| Crystal | Case | Functional | Remark | Harmonic wavenumber of the guest with the glass held still (highest mode) [cm-1] | Harmonic wavenumber of the guest with the glass held still (2nd highest mode) [cm-1] | Harmonic wavenumber of the guest with the glass held still (3rd highest mode) [cm-1] | Harmonic wavenumber of the guest with the glass held still (4th highest mode) [cm-1] | Harmonic wavenumber of the guest with the glass held still (5th highest mode) [cm-1] | Harmonic wavenumber of the guest with the glass held still (6th highest mode) [cm-1] |
|---|---|---|---|---|---|---|---|---|---|
| porous methylated silica glass (SiCOH) containing two CH3 groups per three Si (modeled by Si27C18O45H54) | one HCl molecule, static geometry at the minimum-energy site of one simulation cell, centre 3.08 Å from the closest atom of the guest-free glass, closest contact H···O = 1.89 Å | r2SCAN+rVV10 | the glass is a bond-switching model | 2640 | 510 | 410 | 90 | 50 | 20 |